formula  system  theory  remark  XPS chemical shift of Hf 4f7/2 from the substrate component [eV]
hydroxylated monoclinic HfO2(-111), with 2.3 terminal OH and 2.3 bridging OH per nm²  surface Hf atom (bonded to 6 O, and to O of the adsorbate; 1.8 Å below the adsorbate-free surface's top heavy atom) beside intact adsorbed CO2, coverage 0.76 per nm²  HSE06 ΔSCF on r²SCAN+rVV10 geometries  its lab check passed, but had no case like this; at best metastable, as a reacted form is lower; less sure for a transition metal in a compound  0.23